Simulation summary

[r2SCAN meta-GGA] Cr3Si-type V3Pt, Pb atom occupying a Pt lattice site, 1-in-8 replacement: a-axis lattice constant = 4.810 Å, avg. dopant–NN distance (12 neighbors) = 2.762 Å, change in average atomic volume = 1.660 %
[DFT (PBEsol)] NH4At (P-43m, #215): hole conductivity effective mass (directional harmonic mean) = 0.705 m_0, G_VRH = 8.96 GPa, E_VRH = 22.78 GPa, elastic tensor component C11 = 31.94 GPa, elastic tensor component C12 = 8.98 GPa
[r2SCAN meta-GGA] SrMgNiGa (R3m), neutral Ni-on-Mg antisite, 32-atom cell: electronic DOS in a window of about ±0.4 eV centered on the Fermi energy = 0.610 states/eV per atom
[HSE06 hybrid DFT] Mo4Co3 (P6/mmm, #191): E_f = 0.42 eV atom⁻¹